DFT results

compound  symmetry  case  functional  third- to second-order force ratio F_3/F_2 in percent at classical thermal displacements  percent 4-phonon contribution to τ⁻¹ of heat-carrying phonons  Wigner coherence term as a percentage of total κ_L
rhombohedral YSF  R-3m, #166  T = 300 K  DFT (r2SCAN)  17  7  4
RuLuSr2O6 double perovskite  -  T = 600 K  DFT (r2SCAN)  22  16  29
In4AsP3  Amm2  at 600 K  r2SCAN+rVV10  25  40  1
monoclinic Al5CuTe8  C2, #5  T = 600 K  r2SCAN+rVV10  26  16  5
Ti2Ru3As2  R3m  at 300 K  DFT (r2SCAN)  13  5  1
chondrodite (Mg5Si2O8F2)  -  T = 600 K  DFT (r2SCAN)  20  8  21
L12 Ir3Ti  Pm-3m, #221  T = 600 K  DFT (r2SCAN)  19  10  2
monoclinic In2Ag2SiS6  Cc, #9  T = 300 K  DFT (r2SCAN)  20  23  22
Ti3AlC2  P63/mmc  at 300 K  DFT (r2SCAN)  12  8  1
monoclinic Sr6TeSe2S3  C2/m, #12  T = 600 K  r2SCAN+rVV10  25  12  9
SrCa2WN4  Pmn21  at 300 K  DFT (r2SCAN)  15  5  3
α-LiSiON  -  T = 600 K  DFT (r2SCAN)  19  11  9
monoclinic Bi2SiO5  C2/c, #15  T = 300 K  DFT (r2SCAN)  14  17  58
monoclinic NbRhCa2O6  P21/c, #14  T = 300 K  DFT (r2SCAN)  15  7  8
BaSr3F8  Pm-3m  at 300 K  DFT (r2SCAN)  21  8  6
RbSmSe2  R-3m  at 300 K  r2SCAN+rVV10  21  10  2
rhombohedral GaS  R-3m, #166  T = 600 K  r2SCAN+rVV10  23  18  1
monoclinic AgYCaSe3  P21/m, #11  T = 300 K  r2SCAN+rVV10  21  12  16
arsenopyrite-type FeAsSe  -  T = 600 K  DFT (r2SCAN)  17  7  2
monoclinic LaCN2F  P21/m, #11  T = 600 K  DFT (r2SCAN)  21  22  27
orthorhombic La2OTe2  Ibam, #72  T = 300 K  r2SCAN+rVV10  16  7  7
rhombohedral SrSiF  R-3m, #166  T = 300 K  DFT (r2SCAN)  19  6  1
monoclinic HfNF  P21/c, #14  T = 600 K  DFT (r2SCAN)  17  14  18
Sr2Hf3S8  C2/m  at 600 K  r2SCAN+rVV10  26  11  13